formula & symmetry & system & method & remark & solution energy (Ni-rich, Cr from bulk Cr) [eV] & solution energy (Al-rich, Cr from bulk Cr) [eV] \\
\hline
Ni$_{2}$Al$_{3}$ intermetallic & P$\bar{3}$m1 & substitutional chromium on the aluminum site, most stable of the symmetry-inequivalent sites, chemical-potential limits from the pure elements or the onset of spontaneous vacancies, other compounds neglected & r²SCAN & not checked against measurements & 0.81 & 1.88 \\